First-principles data

| formula | symmetry | case | method | V/N [Å3/atom] |
|---|---|---|---|---|
| SnSi2Ge3 | P3m1, trigonal | -0.5% (0001) biaxial strain | r²SCAN+rVV10 | 23 |
| NaAuC2N2 | R-3 | at 10 GPa | r2SCAN | 14 |
| InGaNSb | Pmn21, orthorhombic | - | SevenNet-0 (machine-learned potential) | 21 |
| ZrWGa6 | C2/m | - | PBE | 16 |